{"formula": "Sr₂SnO₄", "sg": "Cmce", "case": "Bi-on-Sn substitution, 1 in 4", "xc": "HSE", "ΔE_sub [eV]": 3.42}
{"formula": "Y₂RuFeSi₂", "sg": "P4̄m2", "case": "Ga-on-Si substitution, 1 in 8", "xc": "SevenNet-l3i5 (machine-learned potential)", "ΔE_sub [eV]": 0.91}